Calculated properties

compound & space group & functional & magnetization [T] \\
\hline
SrAmO4 & Pbcm & r²SCAN & 0.40 \\